Calculated properties

[r2SCAN+rVV10] α-cristobalite SiO2(101) with a single-silanol density of 4.9 nm⁻², band of the bend of OH bonded to Si (mixed with the Si-O stretch of OH bonded to Si; motion of the slab's own bonds; the lower in wavenumber of 2 such; 2 modes per cell) at the reacting site before the step Zn-O-H* + HfCl4 → Zn-O-HfCl3* + HCl (earlier: ZnMe2 binds at O-H and loses Me as CH4, then H2O replaces the grafted group's Me with OH, releasing CH4), 1.6 nm² cell: contribution of the assigned motion to the band = 61 %